Computed values

formula  case  method  remark  result
Ge(110), with one H on each top Ge atom  etch step (*Ge)(*GeH)2GeBr + HF(g) → (*Ge)(*GeH)GeBrF + *GeH2 (HF breaking the Ge-Ge chain bond), 1.36 nm² cell  HSE06-D3(BJ)//r2SCAN+rVV10  r2SCAN+rVV10 missed its lab check on barriers  activation barrier (from the adsorbed state) 2.66 eV; transition-state energy (relative to the separated reactants) 2.40 eV; reverse barrier 1.21 eV
α-cristobalite SiO$_{2}$(101) with 4.9 Q3 silanols (single Si-OH) per nm²  reaction O-Ni(acac)* + HCOOH → O-Ni(O2CH)* + Hacac (co-reactant's ligand exchange; following O-H* + Ni(acac)2 → O-Ni(acac)* + Hacac; the grafted Ni is bonded to one O and one OH of the surface), 1.63 nm² slab cell  ωB97M-V//r2SCAN+rVV10  r2SCAN+rVV10 missed its lab check on barriers  activation barrier (from the adsorbed state) 0.87 eV; transition-state energy (relative to the separated reactants) -0.29 eV; reverse barrier (from the adsorbed products) 0.16 eV; overall barrier (largest rise from any state to a later one, desorption included) 1.95 eV
β-Si$_{3}$N$_{4}$(0001) with NH$_{2}$ and NH coverages of 6.0 and 6.0 nm⁻²  etch step (*N)2GeF2 + HF(g) + H2O(g) → (*N)GeF3···*NH + H2O(g) (HF adding across the Ge-N back bond, with H2O as the proton's relay; once the site has reacted with 1 HF; Ge in place of the reacting Si atom; the site also has a dative bond to *NH2), periodic slab with a lateral area of 1.50 nm²  r2SCAN+rVV10  this method missed its lab check on barriers; a higher saddle may lie on the way  activation barrier (from the adsorbed state) 0.96 eV
Si(100)-(2×1), with one F on each dimer atom  etch step F(g) → F (on the site's own Sn), with none of the surface's bonds parted (the first reaction of F• near the Sn-Si back bond of (*Si)2SnF2; once the site has reacted with 1 F2; Sn in place of the reacting Si atom), 1.18 nm² cell  rev-vdW-DF2//r2SCAN+rVV10  r2SCAN+rVV10 missed its lab check on barriers; a barrierless path may exist; another bond may react more easily; its electronic state is in doubt; semilocal DFT tends to lower or remove radicals' barriers; the etchant has already bound at the start; the saddle may be that of another motion  activation barrier (from the start of the path) 0.07 eV; transition-state energy (relative to the separated reactants) -3.43 eV